We ran GGA-PBE on Ca3CdF8 [Cmmm] and found that its calculated Eg^dir is 5.113 eV.

We ran PBE+U on Ba3MnTaO7 [Aea2] and found that its total magnetic moment per atom is 0.33 Bohr magnetons per atom.

We ran rev-vdW-DF2 on NaRbAu2 [Fm-3m, No. 225] and found that its enthalpy of formation is -0.14 eV per atom.

When scandium orthotantalate [P-4m2, No. 115] is calculated with GGA-PBEsol (remark: without LO-TO splitting), the maximum zone-center phonon frequency (no LO-TO splitting) is 681 cm-1.